First-principles data

the Ru(CH3)(CO)2* fragmentation step giving Ru(CH3)(CO)* + CO* on an Ru(0001) slab was studied in rev-vdW-DF2, where its Ru-O distance in the transition state (breaking bond) equals 2.83 Å, its magnitude of the transition state's imaginary frequency (rigid slab) equals 86 cm-1, its net Bader charge on the adsorbate in the transition state equals -0.69 e and its zero-point correction to the forward barrier equals -0.01 eV.